Computed values

r²SCAN+rVV10 predicts that a free-standing wurtzite (P6_3mc) ZnO(10-10) slab with 6 cation layers (2×1, bare, 1 Be for Zn per cell (34 Å²), dopants in the cation layer just beneath the outermost one) (remark: this method missed its lab check) has an E_seg of Be from mid-film, negative = favorable of -0.039 eV per Be.